First-principles data

Formula	Space group	Case	Functional	Remark	Result
monoclinic hafnia	-	missing oxygen atom adjacent to a substitutional tungsten impurity at the hafnium site (V_O–W_Hf), O site in a shell of 4 Hf, mean radius 2.20 Å, charge states +2 and +1 with net moments of 2 μB and 1 μB respectively, the +2 state being metastable	HISS	such values missed their lab check	emission width at 0 K (electron capture at charge +2) 0.49 eV
Si (silicon)	-	selenium on a lattice site adjacent to bismuth on a lattice site (Se_Si–Bi_Si), spin magnetic moments of 0 and 1 μB in charge states +1 and 0, respectively	DD-r2SCAN	it has rearranged away from the named sites; such values missed their lab check	emission width at 0 K (electron capture at charge +1) 0.07 eV; emission width at 0 K (hole capture at charge 0) 0.08 eV
CdTe (cadmium telluride)	-	missing cadmium atom (V_Cd), spin magnetic moments of 1 and 0 μB in charge states -1 and -2, respectively	r2SCAN meta-GGA	one charge is never the lowest (negative U); such values missed their lab check	emission width at 0 K (electron capture at charge -1) 0.08 eV; emission width at 0 K (hole capture at charge -2) 0.07 eV
cubic yttria	Ia-3, cubic	substitutional germanium impurity at the yttrium site (Ge_Y), Y site in a shell of 6 O, mean radius 2.28 Å, charge states -1 and -2 with net moments of 0 μB and 1 μB respectively, the -1 state being metastable	DD-r2SCAN	one vibration describes it poorly; the host also self-traps holes; such values missed their lab check	emission width at 0 K (hole capture at charge -2) 0.43 eV
alpha-aluminum oxide	R-3c, rhombohedral	substitutional platinum impurity at the aluminum site (Pt_Al), spin magnetic moments of 0 and 1 μB in charge states +1 and 0, respectively	r2SCAN meta-GGA	such values missed their lab check	emission width at 0 K (hole capture at charge 0) 0.74 eV
HfSiO4	I41/amd	Ni on Hf's site, net spin 3 μB at charge +1 and 2 μB at charge 0	DD-r2SCAN	such values missed their lab check	emission width at 0 K (electron capture at charge +1) 0.57 eV
4H-silicon carbide	-	substitutional iron impurity at the silicon site (Fe_Si), Si(h) site, total magnetization 4 μ_B (q = 0) and 5 μ_B (q = -1)	r2SCAN meta-GGA	such values missed their lab check	emission width at 0 K (electron capture at charge 0) 0.37 eV; emission width at 0 K (hole capture at charge -1) 0.30 eV
sinoite (disilicon dinitride oxide)	-	substitutional manganese impurity at the silicon site (Mn_Si), spin magnetic moments of 4 and 5 μB in charge states -1 and -2, respectively	HSE06 hybrid DFT	such values missed their lab check	emission width at 0 K (electron capture at charge -1) 0.59 eV; emission width at 0 K (hole capture at charge -2) 0.58 eV
GaN (gallium(III) nitride)	-	missing nitrogen atom adjacent to a substitutional sulfur impurity at the nitrogen site (V_N–S_N), spin magnetic moments of 1 and 0 μB in charge states +1 and 0, respectively	DD-r2SCAN	such values missed their lab check	emission width at 0 K (hole capture at charge 0) 0.40 eV
ordered Hf0.5Zr0.5O2	Pc, monoclinic	hydrogen interstitial adjacent to a missing oxygen atom (H_i–V_O), O position, neighbour shell 2 Hf + 1 Zr averaging 2.11 Å, spin moment 0 μB at q = +3, 1 μB at q = +2	DD-r2SCAN	one charge is never the lowest (negative U); the pair isn't bound at some charges; such values missed their lab check	emission width at 0 K (electron capture at charge +3) 0.49 eV
wurtzite AlN	P63mc	Ti on Al's site next to interstitial H, net spin 1 μB at charge +1 and 0 μB at charge 0, in a metastable form at charge 0	r2SCAN meta-GGA	one charge is never the lowest (negative U); a lower electronic state was found; such values missed their lab check	emission width at 0 K (hole capture at charge 0) 0.53 eV
zinc-blende ZnS	F-43m, cubic	substitutional gold impurity at the zinc site (Au_Zn), spin magnetic moments of 1 and 0 μB in charge states 0 and -1, respectively	DD-r2SCAN	such values missed their lab check	emission width at 0 K (electron capture at charge 0) 0.18 eV; emission width at 0 K (hole capture at charge -1) 0.16 eV
quartz (silicon dioxide)	P3221, trigonal	substitutional magnesium impurity at the silicon site adjacent to a substitutional fluorine impurity at the oxygen site (Mg_Si–F_O), spin magnetic moments of 1 and 0 μB in charge states 0 and -1, respectively	HISS	such values missed their lab check	emission width at 0 K (electron capture at charge 0) 0.73 eV
InGaZnO4 (IGZO)	P2/m, monoclinic	fluorine interstitial adjacent to a substitutional lithium impurity at the zinc site (F_i–Li_Zn), cation-ordered structure, total magnetic moment 1 μB for q = -1 and 0 μB for q = -2	HISS	the pair isn't bound at some charges; such values missed their lab check	emission width at 0 K (hole capture at charge -2) 0.46 eV
beta-silicon nitride	-	substitutional oxygen impurity at the nitrogen site adjacent to a substitutional boron impurity at the silicon site (O_N–B_Si), N site in a shell of 3 Si, mean radius 1.74 Å, charge states -1 and -2 with net moments of 1 μB and 0 μB respectively, the -1 state being metastable	HISS	one charge is never the lowest (negative U); the pair isn't bound at some charges; such values missed their lab check	emission width at 0 K (hole capture at charge -2) 0.82 eV
GaAs (gallium(III) arsenide)	-	missing gallium atom adjacent to a substitutional carbon impurity at the arsenic site (V_Ga–C_As), total magnetic moment 0 μB for q = 0 and 1 μB for q = -1, metastable configuration at q = -1	HISS	the same atoms are lower as another defect; the pair isn't bound at some charges; such values missed their lab check	emission width at 0 K (hole capture at charge -1) 0.15 eV